First-principles data

When TiRu$_{3}$C (space group Pm$\bar{3}$m) is calculated with SOGGA, the atomic volume is 12.5 Å³ per atom.